Simulation summary

PBEsol+D3 gives AlBN2 (space group P-4m2) (+2% biaxial strain in the (100) plane, other dimensions held) an E(ε) − E(0) of 13.77 meV per atom and a mean biaxial stress (tension positive) of 13.16 GPa.